First-principles data

Crystal & System & Theory & Remark & N$_{contacts}$/A for Al(film)–Ti(electrode) [per nm²] & Shortest contact distance between film Al and electrode Ti atoms [Å] & Average contact length d$_{avg}$ from aluminum in the film to titanium in the electrode [Å] \\
\hline
a shorted capacitor of wurtzite AlN (0001) between Ti-ended TiN(111) electrodes & 16 cation planes thick, rock-salt TiN strained to fit the film, abrupt single-domain model, at the interface that the polarization points toward & r2SCAN+rVV10 & not checked against measurements; the film reconstructed here & 36.0 & 2.89 & 2.89 \\